amorphous InGaZnO4 of low density (4.75 g/cm³), In atom (neighbours O at 2.12, 2.17, 2.21, 2.28 and 2.39 Å; H at 1.95 Å; nearest metal Ga at 3.07 Å; 1.95 Å from the defect) at an O vacancy holding two H (charge +1; as two H on metals; the missing O was bonded to 1 In and 3 Zn; nearest metals Zn at 1.8 Å, In at 2.0 Å, Zn at 2.1 Å, Zn at 3.0 Å and Zn at 3.1 Å) / r2SCAN meta-GGA (remark: a learned potential made the glass; the structure isn't a minimum in HSE06; this method's Ga and In couplings were 30 to 70% too small in two measured radicals; the isotropic part lacks core polarization; this form is never the stable one in HSE06) / ¹¹⁵In isotropic hyperfine coupling constant: 199 MHz / smallest-magnitude principal value of the ¹¹⁵In hyperfine tensor: 187 MHz / ¹¹⁵In hyperfine coupling tensor principal component (intermediate in magnitude): 187 MHz / strongest principal hyperfine coupling to the indium-115 nucleus: 223 MHz
amorphous In-Zn-O with In:Zn = 1:3, In atom (neighbours O at 2.11, 2.18, 2.19 and 2.27 Å; nearest metal Zn at 3.01 Å; 2.17 Å from the defect) with the most spin in its sphere at an O vacancy (charge +1; the missing O was bonded to 2 In and 1 Zn; nearest metals Zn at 1.8 Å, In at 2.2 Å, In at 2.3 Å, Zn at 3.2 Å and Zn at 3.3 Å) / LAK on r²SCAN geometries (remark: not checked against measurements; a learned potential made the glass; it may ionize in a larger cell; the isotropic part lacks core polarization; this form is never the stable one in HSE06) / ¹¹⁵In isotropic hyperfine coupling constant: 3696 MHz / smallest-magnitude principal value of the ¹¹⁵In hyperfine tensor: 3616 MHz / ¹¹⁵In hyperfine coupling tensor principal component (intermediate in magnitude): 3626 MHz / strongest principal hyperfine coupling to the indium-115 nucleus: 3848 MHz
amorphous In-Ga-Zn oxide (In:Ga:Zn = 1:3:2), In atom (neighbours O at 2.10, 2.12, 2.15, 2.17, 2.25 and 2.32 Å; nearest metal Ga at 2.91 Å; 5.04 Å from the defect) at an O vacancy (charge +1; the missing O was bonded to 1 In, 1 Ga and 1 Zn; nearest metals Zn at 1.7 Å, Ga at 1.9 Å, In at 2.6 Å, Ga at 3.0 Å and Ga at 3.0 Å) / HSE06 on r²SCAN geometries (remark: not checked against measurements; a learned potential made the glass; this method's Ga and In couplings were 30 to 70% too small in two measured radicals; the isotropic part lacks core polarization; this form is never the stable one in HSE06) / ¹¹⁵In isotropic hyperfine coupling constant: 60.9 MHz / smallest-magnitude principal value of the ¹¹⁵In hyperfine tensor: 58.5 MHz / ¹¹⁵In hyperfine coupling tensor principal component (intermediate in magnitude): 58.6 MHz / strongest principal hyperfine coupling to the indium-115 nucleus: 65.5 MHz
amorphous InGaZnO_x (In/Ga/Zn molar ratio 2/3/1), In atom (neighbours O at 2.06, 2.10, 2.10, 2.12 and 2.27 Å; nearest metal Zn at 2.99 Å; 5.24 Å from the defect) at an O vacancy (charge +1; the missing O was bonded to 2 Ga and 1 Zn; nearest metals Ga at 1.8 Å, Zn at 2.1 Å, Ga at 2.2 Å, Zn at 2.8 Å and Ga at 3.2 Å) / LAK on r²SCAN geometries (remark: not checked against measurements; a learned potential made the glass; it may ionize in a larger cell; the isotropic part lacks core polarization; this form is never the stable one in HSE06) / ¹¹⁵In isotropic hyperfine coupling constant: 142 MHz / smallest-magnitude principal value of the ¹¹⁵In hyperfine tensor: 138 MHz / ¹¹⁵In hyperfine coupling tensor principal component (intermediate in magnitude): 138 MHz / strongest principal hyperfine coupling to the indium-115 nucleus: 152 MHz
amorphous In-Ga-Zn oxide (In:Ga:Zn = 2:1:1), In atom (neighbours O at 2.13, 2.15, 2.16, 2.17, 2.21 and 2.56 Å; nearest metal Ga at 3.03 Å; 4.56 Å from the defect) at an O vacancy (charge +1; the missing O was bonded to 1 In, 1 Ga and 1 Zn; nearest metals Ga at 1.6 Å, In at 2.3 Å, Zn at 2.6 Å, Ga at 3.4 Å and Zn at 3.5 Å) / HSE06 on r²SCAN geometries (remark: not checked against measurements; a learned potential made the glass; this method's Ga and In couplings were 30 to 70% too small in two measured radicals; the isotropic part lacks core polarization; this form is never the stable one in HSE06) / ¹¹⁵In isotropic hyperfine coupling constant: 43.6 MHz / smallest-magnitude principal value of the ¹¹⁵In hyperfine tensor: 42.1 MHz / ¹¹⁵In hyperfine coupling tensor principal component (intermediate in magnitude): 42.4 MHz / strongest principal hyperfine coupling to the indium-115 nucleus: 46.2 MHz
amorphous InGaZnO_x (In/Ga/Zn molar ratio 1/2/1), In atom (neighbours O at 2.06, 2.15, 2.15 and 2.35 Å; H at 1.86 Å; nearest metal Ga at 2.92 Å; 1.86 Å from the defect) at an O vacancy holding one H (charge 0; as H on metal; the missing O was bonded to 2 In and 1 Ga; nearest metals Zn at 1.7 Å, Ga at 1.9 Å, In at 2.4 Å, In at 2.5 Å and In at 3.8 Å) / LAK on r²SCAN geometries (remark: not checked against measurements; a learned potential made the glass; it may ionize in a larger cell; the isotropic part lacks core polarization; this form is never the stable one in HSE06) / ¹¹⁵In isotropic hyperfine coupling constant: 1890 MHz / smallest-magnitude principal value of the ¹¹⁵In hyperfine tensor: 1837 MHz / ¹¹⁵In hyperfine coupling tensor principal component (intermediate in magnitude): 1838 MHz / strongest principal hyperfine coupling to the indium-115 nucleus: 1994 MHz
amorphous InGaZnO_x (In/Ga/Zn molar ratio 1/1/4), In atom (neighbours O at 2.12, 2.15, 2.18 and 2.22 Å; nearest metal Zn at 3.06 Å; 1.7 Å from the defect) with the most spin in its sphere at an O vacancy (charge +1; the missing O was bonded to 2 In and 2 Zn; nearest metals In at 1.7 Å, Zn at 2.0 Å, Zn at 2.3 Å, Ga at 3.0 Å and In at 3.1 Å) / HSE06 on r²SCAN geometries (remark: not checked against measurements; a learned potential made the glass; this method's Ga and In couplings were 30 to 70% too small in two measured radicals; the isotropic part lacks core polarization; this form is never the stable one in HSE06) / ¹¹⁵In isotropic hyperfine coupling constant: 2600 MHz / smallest-magnitude principal value of the ¹¹⁵In hyperfine tensor: 2516 MHz / ¹¹⁵In hyperfine coupling tensor principal component (intermediate in magnitude): 2521 MHz / strongest principal hyperfine coupling to the indium-115 nucleus: 2763 MHz
amorphous InGaZnO_x (In/Ga/Zn molar ratio 4/1/1), In atom (neighbours O at 2.04, 2.07, 2.10, 2.12 and 2.23 Å; nearest metal In at 3.19 Å; 2.45 Å from the defect) at an O vacancy (charge +1; the missing O was bonded to 3 In and 1 Zn; nearest metals In at 2.0 Å, In at 2.3 Å, Zn at 2.4 Å, In at 2.4 Å and Zn at 3.2 Å) / r2SCAN meta-GGA (remark: not checked against measurements; a learned potential made the glass; it may ionize in a larger cell; this method's Ga and In couplings were 30 to 70% too small in two measured radicals; the isotropic part lacks core polarization; this form is never the stable one in HSE06) / ¹¹⁵In isotropic hyperfine coupling constant: 113 MHz / smallest-magnitude principal value of the ¹¹⁵In hyperfine tensor: 111 MHz / ¹¹⁵In hyperfine coupling tensor principal component (intermediate in magnitude): 111 MHz / strongest principal hyperfine coupling to the indium-115 nucleus: 116 MHz
amorphous InGaZnO_x (In/Ga/Zn molar ratio 3/2/1), In atom (neighbours O at 2.04, 2.09, 2.20, 2.21 and 2.27 Å; nearest metal Ga at 3.01 Å; 4.7 Å from the defect) at interstitial H (charge 0; as H on metal; nearest metals Zn at 1.7 Å, Ga at 2.5 Å, In at 2.8 Å, Ga at 2.9 Å and In at 2.9 Å) / LAK on r²SCAN geometries (remark: a learned potential made the glass; the isotropic part lacks core polarization; this form is never the stable one in HSE06) / ¹¹⁵In isotropic hyperfine coupling constant: 36.3 MHz / smallest-magnitude principal value of the ¹¹⁵In hyperfine tensor: 34.0 MHz / ¹¹⁵In hyperfine coupling tensor principal component (intermediate in magnitude): 34.1 MHz / strongest principal hyperfine coupling to the indium-115 nucleus: 40.7 MHz
amorphous InGaZnO_x (In/Ga/Zn molar ratio 5/1/6), In atom (neighbours O at 2.10, 2.12, 2.20, 2.35, 2.37 and 2.39 Å; nearest metal Zn at 3.06 Å; 5.04 Å from the defect) at interstitial H (charge 0; as H on metal; nearest metals Zn at 1.7 Å, Zn at 1.8 Å, Ga at 2.9 Å, In at 3.0 Å and Zn at 3.1 Å) / HSE06 on r²SCAN geometries (remark: a learned potential made the glass; the structure isn't a minimum in HSE06; this method's Ga and In couplings were 30 to 70% too small in two measured radicals; the isotropic part lacks core polarization; this form is never the stable one in HSE06) / ¹¹⁵In isotropic hyperfine coupling constant: -62.8 MHz / smallest-magnitude principal value of the ¹¹⁵In hyperfine tensor: -61.4 MHz / ¹¹⁵In hyperfine coupling tensor principal component (intermediate in magnitude): -63.4 MHz / strongest principal hyperfine coupling to the indium-115 nucleus: -63.7 MHz
amorphous InGaZnO_x (In/Ga/Zn molar ratio 1/1/2), In atom (neighbours O at 2.09, 2.12, 2.20, 2.28 and 2.40 Å; nearest metal Zn at 3.21 Å; 2.24 Å from the defect) at an O vacancy (charge +1; the missing O was bonded to 2 In and 1 Ga; nearest metals Ga at 1.8 Å, In at 2.2 Å, In at 2.2 Å, Ga at 3.3 Å and Ga at 3.5 Å) / r2SCAN meta-GGA (remark: not checked against measurements; a learned potential made the glass; it may ionize in a larger cell; this method's Ga and In couplings were 30 to 70% too small in two measured radicals; the isotropic part lacks core polarization; this form is never the stable one in HSE06) / ¹¹⁵In isotropic hyperfine coupling constant: 887 MHz / smallest-magnitude principal value of the ¹¹⁵In hyperfine tensor: 858 MHz / ¹¹⁵In hyperfine coupling tensor principal component (intermediate in magnitude): 863 MHz / strongest principal hyperfine coupling to the indium-115 nucleus: 942 MHz
amorphous InGaZnO_x (In/Ga/Zn molar ratio 2/1/2), In atom (neighbours O at 2.04, 2.07, 2.09, 2.13 and 2.39 Å; nearest metal Zn at 3.04 Å; 4.72 Å from the defect) at an O vacancy (charge +1; the missing O was bonded to 1 In and 2 Ga; nearest metals Ga at 1.6 Å, Ga at 2.0 Å, In at 2.5 Å, Zn at 3.4 Å and Zn at 3.5 Å) / LAK on r²SCAN geometries (remark: not checked against measurements; a learned potential made the glass; the structure isn't a minimum in HSE06; it may ionize in a larger cell; the isotropic part lacks core polarization; this form is never the stable one in HSE06) / ¹¹⁵In isotropic hyperfine coupling constant: 32.3 MHz / smallest-magnitude principal value of the ¹¹⁵In hyperfine tensor: 31.4 MHz / ¹¹⁵In hyperfine coupling tensor principal component (intermediate in magnitude): 31.6 MHz / strongest principal hyperfine coupling to the indium-115 nucleus: 34.1 MHz